First-principles data

formula, symmetry, case, theory, remark, result
wet-etch step in which F⁻(aq) cleaves the Si-Si bond of SiF3-Si(SiH3)(GeH3)2 (cluster model of SiGe), -, "with 3 extra explicit water molecules and 1 M etchant, via an associative route", PBE0-D3(BJ)/SMD//B3LYP-D4, "this method missed its lab check; no saddle was found, so a constrained structure stands in for it", "ΔG‡(TS1) vs. separated reactants (Si–F formation, 25 °C) 35.3 kJ mol⁻¹"
the aqueous cleavage of the Si-O bond of Si(CH3)F2-OSiH3 (a cluster model of a low-k organosilicate) by HF2⁻, -, "3 further explicit waters, etchant at 1 mol/L, associative path", LC-ωPBE-D3(BJ)/SMD//B3LYP-D4, this method missed its lab check, "ΔG(separated reactants → reactant complex) at 25 °C 32.9 kJ mol⁻¹; ΔG‡(TS1) vs. separated reactants (Si–F formation, 25 °C) 46.0 kJ mol⁻¹; G(first intermediate, adduct) − G(separated reactants) at 25 °C 29.4 kJ mol⁻¹; G_rel of intermediate 2 (adduct, 25 °C, reference: reactants at infinite separation) 42.2 kJ mol⁻¹; ΔG of the product complex vs. separated reactants (25 °C) 19.3 kJ mol⁻¹"
elementary step CH2CHCH* → C2H2* + CH2* on CoSi2(110) with mixed Co/Si termination, -, -, rev-vdW-DF2, this method missed its lab check, Ea from the adsorbed reactant 1.23 eV
bare anatase TiO2(101) surface, -, "reaction Ti* + SnCl4(g) → [1 Sn in Ti's place]* + TiCl4(g) at a top Ti atom (originally bonded to 5 O), lateral cell area of 1.55 nm²", ωB97M-V//r2SCAN+rVV10, not checked against measurements, conversion reaction energy 1.82 eV
"Si(100)-(2×1), with one Br on each dimer atom", -, "one impact of a neutral 50 eV Ar atom, incident at 30° from the normal, on a line that passes 1.79 Å from Br 2.1 Å above the top and 1.40 Å from Si at the top, slab at 0 K", PBEsol on r2SCAN geometries, "not checked against measurements; one trajectory, not a mean", "net impact-induced energy change after slab relaxation, counting departed species at rest and taking the unimpacted slab plus free projectile as zero 3.72 eV"
BAs, F-43m, "in biaxial tension in (111), equal strains in the plane, free along its normal", r2SCAN, -, "bond distance r_B–As (bond with the largest elongation, ε_biaxial = 10%) 2.245 Å; bond distance r_B–As (bond with the largest elongation, ε_biaxial = 12%) 2.281 Å; bond distance r_B–As (bond with the largest elongation, ε_biaxial = 14%) 2.317 Å; bond distance r_B–As (bond with the largest elongation, ε_biaxial = 16%) 2.354 Å; bond distance r_B–As (bond with the largest elongation, ε_biaxial = 18%) 2.391 Å; bond distance r_B–As (bond with the largest elongation, ε_biaxial = 20%) 2.427 Å"
non-crystalline Ga-Zn oxide of metal composition Ga:Zn = 1:1, -, "O atom (bonded to 1 Ga and 3 Zn at 1.84 to 2.13 Å), defect-free, melt-quenched sample 6", LAK on r2SCAN geometries, such values missed their lab check; a learned potential made the glass, nuclear quadrupole coupling constant C_Q of ¹⁷O -2.95 MHz
ZnF2(110) plus one ZnF2 unit, -, "ligand transfer F* + Al(CH3)3 → CH3* + AlF(CH3)2, which hands CH3 to the added Zn atom (originally bonded to 5 F), lateral cell area of 1.65 nm²", HSE06-D3(BJ)//r2SCAN+rVV10, not checked against measurements; a surface atom is also pulled from its site, "net reaction energy including product desorption, relative to the separated reactants -0.94 eV; ΔE_rxn (separated reactants → adsorbed products, before desorption) -2.93 eV; product desorption energy 1.99 eV"
(101)-oriented α-cristobalite SiO2 with a single-silanol surface concentration of 4.9 × 10¹⁴ cm⁻², -, "Si atom (in C10H28GeO2SbSi2; bonded to 3 C and Sb; one of 2 alike) of the adsorbed product of the step O-Ge(OEt)3* + Sb(SiMe3)3 → O-Ge(OEt)2(Sb(SiMe3)2)* + SiMe3(OEt) (earlier: Ge(OEt)4 binds at O-H and loses OEt as EtOH), surface coverage 0.61 nm⁻²", HSE06 ΔSCF on r2SCAN+rVV10 geometries, "not checked against measurements; the product may have lower forms; less sure, as electrons probably drifted into a level that the hole pulls down", core-level Si 2p3/2 binding-energy shift (relative to Si bonded to 3 C and Sb in gaseous Sb(SiMe3)3) 0.50 eV
gaseous AgCl(C2H4), -, name: chloro(ethylene)silver, binary-encounter-Bethe (BEB) theory on G0W0 levels//ωB97X-D3(BJ), not checked against measurements, maximum total EI cross section 14.8 Å²; electron kinetic energy at the ionisation cross-section peak (E_peak) 74 eV
"P42/nmc tetragonal Hf0.5Zr0.5O2, Eu on 12.5% of cation sites, compensating O vacancies on 3.12% of O sites", -, "fully relaxed, single Hf14Zr14Eu4O62 SQS", HSE06, "not checked against measurements; the tetragonal cell is distorted, and is tetragonal only on average; nearer to cubic than to tetragonal; 4f levels left out", computed band gap (counting any defect levels) 5.64 eV
non-crystalline Ga-Zn oxide of metal composition Ga:Zn = 2:1, -, "Zn atom (bonded to 4 O; to 3 O without the defect; 3.71 Å from the defect) at an O vacancy (charge 0; the missing O was bonded to 2 Ga and 1 Zn; nearest metals Ga at 1.6 Å, Zn at 1.8 Å, Ga at 2.3 Å, Ga at 2.5 Å and Zn at 3.4 Å)", r2SCAN, not checked against measurements; a learned potential made the glass; with the core hole its sign may differ, "Zn 1s binding energy shift without final-state effects, relative to the Zn average in the defect-free film 0.44 eV; Zn 1s binding energy shift in the initial-state approximation, relative to the same atom without the defect -0.33 eV"
zero-bias junction of w-Zn0.67Mg0.33O(0001) with N-terminated VN(111) on both sides, -, "8 cation layers thick, ordered alloy with zigzag minority-cation chains, rocksalt VN strained to match the film, abrupt interfaces, single domain, layers numbered from the interface the polarization points away from", r2SCAN+rVV10, not checked against measurements; an electrode reconstructed, layer-resolved density of states at EF for cation layer 1 0.0033 per eV per cation; layer-resolved density of states at EF for cation layer 2 0.00011 per eV per cation; layer-resolved density of states at EF for cation layer 3 1.4e-05 per eV per cation; layer-resolved density of states at EF for cation layer 4 2e-06 per eV per cation; layer-resolved density of states at EF for cation layer 5 8.2e-06 per eV per cation; layer-resolved density of states at EF for cation layer 6 9.2e-05 per eV per cation
CH3O adsorbed on the (0001) surface of ruthenium precovered with 1.3 dmpd per nm², -, "1.59 nm² cell, dmpd: 2,4-dimethylpentadienyl", rev-vdW-DF2, this method missed its lab check on clean surfaces, "energy of formation from CH4(g), H2O(g) and H2(g) 0.49 eV"
rock-salt PbSe, No. 225, C interstitial, r2SCAN+rVV10 with HSE06 band edges, a lower state may be missing; this method missed its lab check on levels, "ZPL (h⁺ capture at q = -1) 0.56 eV; dFC (hole capture, initial charge state -1) 0.21 eV; mean phonon energy Eph for capture of a hole by the -1 charge state 29 meV; lower bound on the Huang–Rhys factor S for hole capture in charge state -1 7.4; ΔEb (classical, nonradiative hole capture, q = -1) 0.14 eV; emission FWHM at room temperature for hole capture in charge state -1 0.26 eV"
the aqueous oxidation of the Si-Si bond of SiH(SiH3)2-SiH3 (a cluster model of silicon) by HO2⁻, -, "1 further explicit water, etchant at 1 mol/L, multistep oxidation", ωB97M-V/SMD//B3LYP-D4, "this method missed its lab check; with so few waters the separated reactants lie too high, so the etchant seems too reactive", "ΔG(separated reactants → reactant complex) at 25 °C 28.1 kJ mol⁻¹; ΔG(INT) vs. separated reactants (bond intact, 25 °C) 4.8 kJ mol⁻¹; free energy of the second transition state (formation of the Si-O bond with cleavage of the Si-Si and O-O bonds) with respect to the isolated reactants at 25 °C 29.6 kJ mol⁻¹; ΔG of the product complex vs. separated reactants (25 °C) -487.7 kJ mol⁻¹"
monoclinic HfO2, -, "Sc–Al defect pair (Sc_Hf–Al_Hf), charge -1, spin 1/2, about C1 symmetry, nucleus: Al with 6 O at 1.84 to 2.18 Å, part of the defect, 1.87 Å from the atom with the most spin", r2SCAN on HSE06 geometries, this charge is never the stable one; the isotropic part lacks core polarization, isotropic component of the aluminum-27 hyperfine interaction -15.4 MHz; axial part b of the aluminum-27 hyperfine interaction (A∥ = A_iso + 2b) 0.83 MHz
the aqueous cleavage of the Si-H bond of Si(OSiH3)2(SiH3)-H (a cluster model of silicon's native oxide) by OH⁻ with N(CH3)4⁺, -, "3 further explicit waters, etchant at 1 mol/L, its parts already together, associative path", ωB97M-V/SMD//B3LYP-D4, this method missed its lab check, "relative electronic energy of the pre-reactive complex (separated reactants set to zero) -38.8 kJ mol⁻¹; E_elec rel. to isolated reactants (TS1, Si-O formation/H transfer) -29.4 kJ mol⁻¹; relative electronic energy of the first intermediate (adduct, separated reactants = 0) -88.5 kJ mol⁻¹; electronic energy of TS2 (Si-H bond cleavage) relative to the separated reactants -51.9 kJ mol⁻¹; ΔEel(separated reactants → IM2, bond broken and new group on the central atom) -53.1 kJ mol⁻¹; electronic energy of TS3 (H transfer) relative to the separated reactants -53.5 kJ mol⁻¹"
alpha-Ga2O3, R-3c, "interstitial Pt, with the pure elements as reservoirs", HSE06, a lower state may be missing; a hybrid suits this metal reservoir poorly; not checked against measurements, "formation energy (charge +2, Fermi level at VBM) 0.90 eV; formation energy (charge 0, Fermi level at VBM) 7.70 eV"
4H-CSi, No. 186, "pair made of Si-site vanadium and C-site F, 4H polytype, charge +2, spin 1, on the hexagonal site of C and the quasi-cubic site of Si, about C1 symmetry, nucleus: Si with 4 C at 1.86 to 1.89 Å, 3.09 Å from the atom with the most spin", HSE06, the isotropic part lacks core polarization, ²⁹Si principal hyperfine coupling constant (smallest in magnitude) -12.2 MHz; intermediate-magnitude principal value of the ²⁹Si hyperfine tensor -12.4 MHz; ²⁹Si A-tensor eigenvalue of greatest magnitude -15.5 MHz
W on Zn's site with added H near the interface of amorphous Al2O3 on amorphous InGaZn4O7, -, 0.0 Å into the amorphous Al2O3 from interface 1, HSE06, one site in one model; the passivant doesn't stay bonded at the defect; its depth differs with its charge, "net magnetic moment (spin only) in charge state +3 2 μB; Hirshfeld spin on the main spin-bearing atom, W, q = +3 1.55 μB"
gaseous AsBr2, -, name: arsenic dibromide, binary-encounter-Bethe (BEB) theory on G0W0 levels//ωB97X-D3(BJ), not checked against measurements, "k_ion (Maxwellian electrons, kBT = 2 eV) 5.4e-16 m³/s; k_ion (Maxwellian electrons, kBT = 3 eV) 4.1e-15 m³/s; k_ion (Maxwellian electrons, kBT = 5 eV) 2.4e-14 m³/s; k_ion (Maxwellian electrons, kBT = 10 eV) 1.1e-13 m³/s"
gas-phase dissociation PtMe3(NH2)⁻ → PtMe2(NH2) + CH3⁻, -, -, ωB97M-V//ωB97X-D3(BJ), not checked against measurements, E_diss at 0 K 3.49 eV
gas-phase addition W((CH3)3CN)2(N(CH3)2)2 + HCl → W((CH3)3CNH)((CH3)3CN)(N(CH3)2)2Cl, -, -, PBE0-D3(BJ)//ωB97X-D3(BJ), not checked against measurements, 298 K activation enthalpy for the singlet channel measured from the separated-reactant asymptote -45.9 kJ mol⁻¹
Al3Sc, Pm-3m, "randomly placed Re atoms on Al sites, 12.0 per 100 lattice sites, or 16% of the Al sites", PBEsol, -, r.m.s. atomic displacement √⟨u²⟩ relative to the lattice sites 0.11 Å; largest principal lattice strain in any cell vs. the perfect crystal at the same volume (±2 points) 1.0 %
MoSi2, No. 139, "F interstitial migration, along the fastest axis, parallel to the (001) plane, HF and H2 partial pressures of 1 bar each, dilute-solution approximation, compound formation neglected", r2SCAN+rVV10 + harmonic transition-state theory on rescaled r2SCAN geometries and vibrations, not checked against measurements, log₁₀ of the permeability Φ (atoms m⁻¹ s⁻¹) at 100 °C -58.1; log₁₀ of the permeability Φ (atoms m⁻¹ s⁻¹) at 400 °C -24.2; log₁₀ of the permeability Φ (atoms m⁻¹ s⁻¹) at 800 °C -8.4
"breaking of the Ge-O bond of Ge(OH)F2-OSiH3 by a H2O2 molecule whose O-O bond stays intact, in aqueous solution, a cluster model of SiGe's oxide", -, "with 3 extra explicit water molecules and 1 M etchant, via an associative route", ωB97M-V/SMD//B3LYP-D4, this method missed its lab check; another of the molecules may react from a side branch more easily, "overall free-energy barrier ΔG‡ (25 °C, largest climb from the reactants or any earlier minimum, even an off-pathway one) 33.7 kJ mol⁻¹; log10 of the Eyring rate constant per bond (s⁻¹) at 25 °C and 1 M etchant 6.9; base-10 logarithm of the second-order rate constant per bond in L/(mol·s) from the Eyring equation at 25 °C and infinite dilution 7.2"
substitutional F at the O site in a-InGaZnO with In:Ga:Zn = 3:1:1, -, where the host O had one 1.91 Å bond to Zn and two bonds to In of 2.02 and 2.03 Å, DD-PBE0, a learned potential made the glass; not checked against measurements; one site in one model, "Fermi level, counted upwards from the conduction band minimum, at which the ion takes two electrons and parts into a neutral O vacancy and a distant ion (charge +1) 0.01 eV"
Al2Ti, No. 65, "random substitution of aluminum by titanium, 9% Al-site defects, equivalent to 6.2 in every 100 lattice sites, spins initialized ferromagnetically", PBEsol, relaxed without spin, magnetic moment magnitude averaged over atoms 0.00 μB; max. abs. site magnetic moment 0.30 μB
non-crystalline In-Zn oxide of metal composition In:Zn = 5:1, -, "O atom (neighbours In at 2.11 Å (which has 5 O), In at 2.16 Å (5 O), In at 2.18 Å (6 O), In at 2.49 Å (6 O); 3.35 Å from the defect) at an O vacancy with one H 2.8 Å away (charge -1; as H on metal; the missing O was bonded to 2 In and 1 Zn; the metals nearest to the vacant site are In at 1.8 Å, Zn at 1.9 Å, In at 2.5 Å, Zn at 2.7 Å and In at 3.6 Å)", r2SCAN, "not checked against measurements; a learned potential made the glass; it may ionize in a larger cell; metals trap two of the electrons, and in HSE06 such forms are almost never as stable as charge +1; without the cell's charged background, about 0.2 eV higher per unit of positive charge; with the core hole its sign may differ", "O 1s binding energy shift without final-state effects, relative to the O average in the defect-free film -0.08 eV; O 1s binding energy shift in the initial-state approximation, relative to the same atom without the defect 0.43 eV"
non-crystalline silicon oxycarbide containing 9 atom % C but no H (simulation cell Si42C10O64), -, "reaction Si-C + CH3OH → Si-OCH3 + H-C of one molecule with one Si-C bond, one typical bond, r(Si–C) = 1.93 Å, CN(attacked Si) = 2 O + 2 C, CN(leaving C) = 4 Si, θ at C = 109°, 113°, 117° relative to the bond", PBE0-D3(BJ) on r2SCAN+rVV10 geometries, the same calculation in r2SCAN+rVV10 missed its lab check on reaction energies; the glass is a bond-switching model; other bonds change too, "net reaction energy E_rxn (reference: molecule in vacuum and empty glass matrix, negative values favorable) -0.37 eV"
the gas-phase protolysis HfI4 + HBr → HfBrI3 + HI, -, -, PBE0-D3(BJ)//ωB97X-D3(BJ), the same calculation in ωB97M-V missed its lab check on transition metals' reaction enthalpies, heat of reaction ΔH at 298 K -12.0 kJ mol⁻¹